Formula, Space group, Case, Method, Remark, Result
Sc8CS4, "R-3m, #166", -, LDA, doubtful: it includes the strain energy of another functional's geometry, formation energy from the elements -1.44 eV atom⁻¹
ScBiS3, P21/m, "(100) surface, 12.2 Å film", optB86b-vdW, -, VBM depth below vacuum 6.67 eV
Mg7Pt2Au2, Imm2, -, PBEsol, -, density of states N(E) averaged over approximately E_F ± 0.4 eV 0.324 states/eV per atom
CuTiO3, P-1, "neutral Ti vacancy, 30-atom cell", r2SCAN+rVV10, -, cell spin magnetic moment 0.000 Bohr magnetons; largest single-site spin moment (m_max) 0.636 Bohr magnetons
(0001)-oriented Ag8Cu surface, "P-31m, #162", film thickness 6.9 Å, HSE06, doubtful, work function φ 4.38 eV
LaGe3, "R-3m, #166", -, SevenNet-l3i5 (machine-learned potential), -, elastic modulus C44 15.35 GPa; Poisson's ratio from the Hill-averaged bulk and shear moduli 0.353
YMnPdSi2, -, "(100) thin film, about 8 Å thick, with copper in place of the outermost manganese", PBEsol, -, density of states N(E) averaged over approximately E_F ± 0.2 eV 0.634 states/eV per atom; near-E_F spin polarization 1.14 %; largest single-site spin moment (m_max) 2.665 Bohr magnetons
(001)-oriented Ti2Ta2Zn surface, "Fmmm, #69", film thickness 11.0 Å, r2SCAN+SOC, -, E_surf 2.42 J/m2
BeTe, F-43m, -, r²SCAN, -, hole eff. mass (directional harmonic avg.) 0.285 m₀
RbLaTl2Br6, "R3, #146", "Se atom occupying a Br lattice site (2-fold site), 16.7% Se-doped", rVV10, -, cell spin magnetic moment 0.971 Bohr magnetons; largest single-site spin moment (m_max) 0.397 Bohr magnetons
HgZnS2, -, "(11-20) film, about 8 Å thick (on the ordered crystal's own axes)", MS-B86bl, -, VBM depth below vacuum 5.81 eV
(100)-oriented SrMoNiP2 surface, "I-4m2, #119", film thickness 3.9 Å, HSE06, "doubtful: differences from other cells or methods may come from unequal k-meshes, smearings or other settings", largest single-site spin moment (m_max) 1.406 Bohr magnetons
MoSeTe, -, isolated sheet, HSEsol, -, E_vac − E_CBM 3.79 eV
NiAg7Al8, Pm-3m, -, LDA, -, volume 15.1 Å³/atom
Ga5Al2Sb7, "R3m, #160", "neutral Al-on-Sb antisite defect (site 6 of 7), 42-atom supercell, elemental reference states", r2SCAN+rVV10, doubtful, formation energy 1.86 eV
MgTi2Sn, "P4/mmm, #123", -, PET-MAD-S 1.6 (machine-learned potential), -, formation energy from the elements -0.19 eV atom⁻¹
(100)-oriented ZnAlNO surface, "Pca21, #29", film thickness 13.7 Å, r2SCAN+D3(BJ)-ATM, -, E_vac − E_CBM 3.48 eV
(110)-oriented AgBi2F8 surface, "C2/m, #12", film thickness 7.0 Å, PBEsol, -, density of states N(E) averaged over approximately E_F ± 0.2 eV 0.427 states/eV per atom
TaPd9Ga2, "P4/mmm, #123", "neutral Ta vacancy defect, 48-atom supercell, elemental reference states", PET-OMAD-S (machine-learned potential), -, formation energy 3.62 eV
ordered Si0.5Ge0.5S2, "I41/a, #88", -, HSE06+D3(BJ), -, hole eff. mass (directional harmonic avg.) 0.915 m₀
ordered Cd0.75Zn0.25Te0.25Se0.75, "Cm, #8", -, PET-OMat-S (machine-learned potential), -, polycrystalline shear wave velocity 1.796 km s⁻¹; Debye characteristic temperature from elastic data 193.5 K
CsCl-type ruthenium monosilicide, "Pm-3m, #221", "Li atom occupying a Si lattice site, 1 out of 16", r²SCAN, -, density of states N(E) averaged over approximately E_F ± 0.4 eV 0.187 states/eV per atom
Sc4Ga3Si, "Pmm2, #25", "neutral Sc vacancy defect (next to 3 Ga and 4 Si), periodic cell with 32 atoms", mBEEF, -, density of states N(E) averaged over approximately E_F ± 0.4 eV 0.673 states/eV per atom
ZnGa2S2Se2, "P1, #1", -, HSE06, -, hole eff. mass (directional harmonic avg.) 0.443 m₀